DFT results

r2SCAN+rVV10 run on La3 O7 Sb1 (Cmcm, no. 63) finished: theoretical density = 6.61 g/cm3, energy above the convex hull of competing phases = -82 meV/atom, crystal binding energy relative to isolated atoms = 6.44 eV atom⁻¹
HSE06 run on Ba1 O21 V8 (P-1, no. 2) finished: theoretical density = 3.66 g/cm3, energy above the convex hull of competing phases = 24 meV/atom